First-principles data

formula; system; method; remark; result
thermal ALD of Ir on Ir(111) from Ir(acac)(CO)2, then CH3CH(CH3)OH; doses: 10 Pa for 2 s then 100 Pa for 10 s, with 5 s purges, acac: acetylacetonate; a mean-field microkinetic model on optB88-vdW//rev-vdW-DF2 (worse than guessing on published processes); "this model missed its lab check; the model has no sink for the precursor's carbon, so any that stays limits growth; unlimited, CVD-like growth from an endless supply of gas, with solid C favoured"; "net Ir growth per cycle (300 °C) 0.56 atoms/nm²; net Ir growth per cycle (400 °C) 8.4 atoms/nm²"
thermal ALD recipe for IrSi (pulse order: IrCl₃, SiH₃Cl) on IrSi(011) with Si surface termination (b < a < c cell); doses: 10 Pa for 2 s then 100 Pa for 10 s, with 5 s purges; a mean-field microkinetic model on RPBE//rev-vdW-DF2 (worse than guessing on published processes); "this model missed its lab check; growth from the precursor alone may be false; some by-products' volatility is assumed; saturation is unsure, as dense layers rebuild the surface; unlimited, CVD-like growth from an endless supply of gas, off the film's composition; not yet steady"; "net Ir growth per cycle (100 °C) 0.39 atoms/nm²; net Si growth per cycle (100 °C) 0.00 atoms/nm²"